DFT results

According to ωB97M-V/SMD//B3LYP-D4, the Si(NH2)2F-NHSiH3 + HCl reaction in water (Si–N bond breaking, silicon nitride cluster model) (3 further explicit waters, etchant at 1 mol/L, its parts already together, an alternative to the lowest path found, associative path) (remark: this method missed its lab check; ωB97M-V's Si-N barriers are far below those from measured etch rates) has a ΔG‡(25 °C, largest rise from reactants or any earlier minimum) of 115.4 kJ/mol.

According to DLPNO-CCSD(T)/CBS//B3LYP-D4 plus ωB97M-V/SMD solvation, the Si-N cleavage reaction in silicon nitride wet etching by aqueous OH⁻ (model cluster Si(NH2)2(OH)-N(SiH3)2) (3 further explicit waters, etchant at 1 mol/L, associative path) (remark: this method missed its lab check; ωB97M-V's Si-N barriers are far below those from measured etch rates) has a ΔG‡(25 °C, largest rise from reactants or any earlier minimum) of 64.5 kJ/mol and a log10(k_Eyring/s⁻¹) per bond at 25 °C with 1 mol/L etchant of 1.5.

According to PBE0-D3(BJ)/SMD//B3LYP-D4, the Si-N cleavage reaction in silicon nitride wet etching by aqueous HF2⁻ (model cluster Si(NH2)2(OH)-NHSiH3) (3 further explicit waters, etchant at 1 mol/L, associative path) (remark: this method missed its lab check; probably overstates the barrier, as another protonated group would leave first; ωB97M-V's Si-N barriers are far below those from measured etch rates) has a ΔG‡(25 °C, largest rise from reactants or any earlier minimum) of 74.7 kJ/mol and a log10(k_Eyring/s⁻¹) per bond at 25 °C with 1 mol/L etchant of -0.3.

At the r2SCAN-D4/SMD//B3LYP-D4 level, Si(NH2)3–NHBH2 + H2O (aqueous Si–N cleavage, SiBN cluster model) (3 further explicit waters, in pure water, an alternative to the lowest path found, associative path) (remark: this method missed its lab check; ωB97M-V's Si-N barriers are far below those from measured etch rates) shows a ΔG‡(25 °C, largest rise from reactants or any earlier minimum) of 101.4 kJ/mol.

At the PBE0-D3(BJ)/SMD//B3LYP-D4 level, the aqueous cleavage of the Si-O bond of Si(OH)3-OCH3 (a cluster model of deposited SiO2) by HF (3 further explicit waters, etchant at 1 mol/L, associative path) (remark: this method missed its lab check) shows a ΔG‡(25 °C, largest rise from reactants or any earlier minimum) of 65.4 kJ/mol and a log10(k_Eyring/s⁻¹) per bond at 25 °C with 1 mol/L etchant of 1.3.

At the r2SCAN-D4/SMD//B3LYP-D4 level, the aqueous-phase peracetic acid oxidation of the Ge-Si bond in a GeHF2-SiH3 cluster representing SiGe (3 further explicit waters, etchant at 1 mol/L, multistep oxidation) (remark: this method missed its lab check; ωB97M-V's barriers for Ge and SiGe are far above those from measured etch rates) shows a ΔG‡(25 °C, largest rise from reactants or any earlier minimum) of 59.2 kJ/mol and a log10(k_Eyring/s⁻¹) per bond at 25 °C with 1 mol/L etchant of 2.4.

According to ωB97M-V/SMD//B3LYP-D4, H2PO4⁻-induced splitting of Si(OSiH3)2(OH)-OSiH3 (SiO2 model cluster) at its Si–O bond under aqueous conditions (3 further explicit waters, etchant at 1 mol/L, associative path) (remark: this method missed its lab check) has a ΔG‡(25 °C, largest rise from reactants or any earlier minimum) of 58.1 kJ/mol, a log10(k_Eyring/s⁻¹) per bond at 25 °C with 1 mol/L etchant of 2.6 and a dilute-limit log k at 25 °C (k = second-order Eyring rate constant per bond in M⁻¹ s⁻¹) of 2.6.

According to PBE0-D3(BJ)/SMD//B3LYP-D4, the breaking of the silicon-silicon bond in Si(OH)3-SiH2OH (a molecular model of silicon) by the OH⁻ ion in water (3 further explicit waters, etchant at 1 mol/L, associative path) (remark: this method missed its lab check) has a ΔG‡(25 °C, largest rise from reactants or any earlier minimum) of 53.1 kJ/mol and a log10(k_Eyring/s⁻¹) per bond at 25 °C with 1 mol/L etchant of 3.5.